Simulation summary

At the DFT (PBEsol) level, YbZrWO6 (P4mm) (on the lattice of YbTiWO6) shows a mean distance to the nearest neighbour of 1.957 Å and a mean distance from the Zr site to its 6 nearest neighbours of 2.019 Å.
At the DFT-LDA level, Ba3Sn2As4 (P21/c) (+3.6% [001] uniaxial strain, lateral dimensions fixed) shows a mean distance to the nearest neighbour of 2.840 Å, a shortest distance from Sn to its first shell of neighbours of 2.592 Å and a longest distance from Sn to its first shell of neighbours of 2.810 Å.